Simulation summary

- rutile TiO$_2$ with 2 Ti replaced by Ga and 1 oxygen vacancy in a supercell of 8 formula units, most stable arrangement found, (001)-oriented film, +2% in-plane biaxial strain, P1 symmetry, axes of the ideal rutile cell, a ≤ b, monodomain, clamped-cell response at 0 K: PBEsol (remark: the same calculation in r2SCAN+rVV10 missed its lab check; the cell is polar, so this may be a frozen ferroelectric's response; undoped rutile TiO2 comes out much too soft) avg. static dielectric constant κ 87.3, out-of-plane ε(0) 55.0, static dielectric tensor component ε$_{aa}$ 78.3, static ε$_r$ along b 128, static dielectric tensor component ε$_{cc}$ 55.1
- ZrO$_2$ in the polar orthorhombic Pca2_1 phase, film orientation (011), biaxial strain ε = +1%: PBEsol (remark: not checked against measurements) ε$_r$^S (static, mean) 27.4, ε$_⊥$ (static, normal to the film plane, fixed strain) 29.1, one third of the trace of the optical dielectric tensor 5.52, static relative permittivity ε$_r$ along the long axis a at constant strain 23.4, ε$_b$ at fixed strain (static) 29.9, clamped static relative permittivity along the polar axis c 28.9
- rutile TiO2, (101) film clamped to the lattice of RhO2, space group P21/c, the ideal rutile cell's axes, single domain at 0 K and fixed strain: r²SCAN+rVV10 with PBEsol's Born charges and ε∞ (remark: this method missed its lab check; functionals disagree over twofold along one direction; undoped rutile TiO2 comes out much too soft) avg. static dielectric constant κ 224, out-of-plane ε(0) 318, static dielectric tensor component ε$_{aa}$ 230, static ε$_r$ along b 156, static dielectric tensor component ε$_{cc}$ 286
- tetragonal P42/nmc ZrO$_2$ with Sm substituting 12.5% of the cation sites and charge-compensating vacancies on 3.12% of the O sites, stress-free, Zr$_{28}$Sm$_4$O$_{62}$ SQS supercell, one configuration: LDA (remark: the same calculation in r2SCAN+rVV10 missed its lab check; the cell is held, and may deform if free) ε$_r$^S (static, mean) 36.9, minimum principal value of the static relative permittivity tensor at fixed strain 27.8, intermediate principal component of the static permittivity tensor (clamped) 38.1, largest principal static dielectric constant at fixed strain 44.9
- P21/c monoclinic phase of Hf$_{0.5}$Zr$_{0.5}$O$_2$ with Ga dopants at 12.5% of cation sites and charge-neutralizing O vacancies at 3.12% of sites, coherent with the (111) plane of the polar phase at -2% biaxial strain, in its own most stable orientation, one SQS supercell (Hf$_{14}$Zr$_{14}$Ga$_4$O$_{62}$): r²SCAN+rVV10 (remark: not checked against measurements; the monoclinic phase is strongly distorted) ε$_r$^S (static, mean) 20.1, static relative permittivity perpendicular to the film, strain fixed, long axis ~55° and twofold axis ~55° from the normal, normal in its acute angle 20.2, one third of the trace of the optical dielectric tensor 4.60, minimum principal value of the static relative permittivity tensor at fixed strain 15.9, intermediate principal component of the static permittivity tensor (clamped) 19.8, largest principal static dielectric constant at fixed strain 24.4
- tetragonal P42/nmc HfO$_2$ with Ba substituting 6.25% of the cation sites and charge-compensating vacancies on 3.12% of the O sites, stress-free, Hf$_{30}$Ba$_2$O$_{62}$ SQS supercell, one configuration: r²SCAN+rVV10 (remark: this method missed its lab check; the tetragonal cell is distorted, and is tetragonal only on average) ε$_r$^S (static, mean) 26.6, minimum principal value of the static relative permittivity tensor at fixed strain 22.5, intermediate principal component of the static permittivity tensor (clamped) 26.7, largest principal static dielectric constant at fixed strain 30.6
- polar orthorhombic Hf$_{0.5}$Zr$_{0.5}$O$_2$ (space group Pca2_1) with 6.25% of the cations replaced by Ga and 6.25% by Ta, stress-free, Hf$_{14}$Zr$_{14}$Ga$_2$Ta$_2$O$_{64}$ SQS supercell, one configuration: HSE06 ε$_r$^S (static, mean) 24.0, static relative permittivity ε$_r$ along the long axis a at constant strain 19.7, ε$_b$ at fixed strain (static) 26.5, clamped static relative permittivity along the polar axis c 25.7
- perovskite SrTiO3 with 1 Sc for Ti and 1 Ta for Ti in 4 formula units, lowest arrangement found, stress-free, space group P1, pseudocubic axes a ≤ b ≤ c, single domain at 0 K and fixed strain: PBEsol (remark: the same calculation in r2SCAN+rVV10 missed its lab check; a very soft mode makes the permittivity uncertain along one axis; functionals disagree over twofold along one direction; functionals disagree on how polar it is; the cell is polar, so this may be a frozen ferroelectric's response; omits the quantum motion that keeps real SrTiO3 non-polar) avg. static dielectric constant κ 77.2, static dielectric tensor component ε$_{aa}$ 70.8, static ε$_r$ along b 84.0, static dielectric tensor component ε$_{cc}$ 76.7